Computed values

According to the study of adsorption in HSE06 (starting from r2SCAN's structures), Zr₂RhGe₂(201̄) surface (space group C2/m, no. 12) has an adsorption energy of O by HSE06 of -1.325 eV.

According to the study of adsorption in HSE06 (starting from r2SCAN's structures), Ti₃TaC₂N₂(011̄8) surface (space group R3̄m, no. 166) has an adsorption energy of O by HSE06 of -0.241 eV.

At the the study of adsorption in HSE06 (starting from r2SCAN's structures) level, the (110) surface of Nb5W4 (space group I4/mmm) shows an adsorption energy of O by HSE06 of -2.24 eV, an adsorption energy of N by HSE06 of -2.35 eV and an adsorption energy of N less that of O by HSE06 of -0.107 eV.

At the the study of adsorption in HSE06 (starting from r2SCAN+rVV10's structures) level, CdIn₄Sb₄S(112̄0) surface (space group R3m, no. 160) shows an adsorption energy of O by HSE06 of 1.49 eV.

At the the study of adsorption in HSE06 (starting from r2SCAN+rVV10's structures) level, the (102) surface of Cd2TeSe (space group I-42d) shows an adsorption energy of O by HSE06 of 2.46 eV, an adsorption energy of S by HSE06 of 0.81 eV and an adsorption energy of O less that of S by HSE06 of 1.652 eV.

At the the study of adsorption in HSE06 (starting from r2SCAN+rVV10's structures) level, the (110) surface of chalcopyrite CdSnP2 (space group I-42d) shows an adsorption energy of O by HSE06 of 0.81 eV, an adsorption energy of S by HSE06 of 0.11 eV and an adsorption energy of O less that of S by HSE06 of 0.704 eV.

According to the study of adsorption in HSE06 (starting from r2SCAN's structures), ZnAlAsSe(112̄0) surface (space group R3m, no. 160) (slab: large) has an adsorption energy of O by HSE06 of 0.17 eV, an adsorption energy of S by HSE06 of 0.00 eV and an adsorption energy of O less that of S by HSE06 of 0.176 eV.

At the the study of adsorption in HSE06 (starting from r2SCAN+rVV10's structures) level, Ga₄SnSb₂Te(102) surface (space group I4̄2m, no. 121) shows an adsorption energy of O by HSE06 of 0.59 eV, an adsorption energy of S by HSE06 of -0.38 eV and an adsorption energy of O less that of S by HSE06 of 0.97 eV.

At the the study of adsorption in HSE06 (starting from r2SCAN's structures) level, the (102) surface of Si2BP (space group I-42d) (slab: large) shows an adsorption energy of O by HSE06 of -1.15 eV.

At the the study of adsorption in HSE06 (starting from r2SCAN's structures) level, La₃Sn₄(010) surface (space group Cmcm, no. 63) shows an adsorption energy of O by HSE06 of -1.396 eV.

According to the study of adsorption in HSE06 (starting from r2SCAN+rVV10's structures), AgIn₂AsS₂(010) surface (space group Cc, no. 9) has an adsorption energy of O by HSE06 of 1.90 eV, an adsorption energy of S by HSE06 of 0.39 eV and an adsorption energy of O less that of S by HSE06 of 1.506 eV.

At the the study of adsorption in HSE06 (starting from r2SCAN's structures) level, Y₂AuGe(001) surface (space group Amm2, no. 38) shows an adsorption energy of O by HSE06 of -1.337 eV.

According to the study of adsorption in HSE06 (starting from r2SCAN's structures), the (001) surface of BaIrGe3 (space group I4mm) (remark: on one of two sides that nearly tie) has an adsorption energy of O by HSE06 of 0.11 eV and an adsorption energy of C less that of O by HSE06 of 2.969 eV.

According to the study of adsorption in HSE06 (starting from r2SCAN's structures), the (20-1) surface of Sc3PtGe3 (space group C2/m) has an adsorption energy of O by HSE06 of -1.175 eV.

According to the study of adsorption in HSE06 (starting from r2SCAN's structures), K₅(CN₂)₃(110) surface (space group Im3̄m, no. 229) has an adsorption energy of O by HSE06 of 1.991 eV.

At the the study of adsorption in HSE06 (starting from r2SCAN's structures) level, ZrNb₃C₄(011̄8) surface (space group R3̄m, no. 166) shows an adsorption energy of O by HSE06 of 0.067 eV.